compound; system; theory; remark; result
m-Hf0.5Zr0.5O2 (001) slab in vacuum (P21/c, 6 cation layers); Hf and Zr in alternate planes, with 2 HF taken up on each face per 27 Å² cell; HSE06 on r²SCAN+rVV10 geometries; "not checked against measurements; sensitive to the arrangement of H; the k-mesh can miss a band edge"; electron affinity measured from the bulk EC to the lower of the two surface vacuum levels 2.80 eV
freestanding (211)-oriented antipolar Pbca HfO2 thin film with a thickness of 5 cation layers; indexed on a 10.0 × 5.2 × 5.0 Å cell, with 4 × (O replaced by NH) on each face per 89 Å² cell; one-shot HSE06 on r²SCAN+rVV10 orbitals and geometries; "not checked against measurements; sensitive to the arrangement of H; the k-mesh can miss a band edge"; bulk-referenced electron affinity (average of the two surfaces) 1.30 eV
isolated slab with 5 metal-atom layers built from bulk P42/nmc ZrO2 in the (101) orientation; indexed on a 3.6 × 3.6 × 5.2 Å cell, with 4 × (O replaced by NH) on each face per 45 Å² cell; r²SCAN+rVV10; "not checked against measurements; sensitive to the arrangement of H; the k-mesh can miss a band edge"; "bulk-based electron affinity of the surface with the higher vacuum level 1.40 eV; electron affinity measured from the bulk EC to the lower of the two surface vacuum levels 1.34 eV"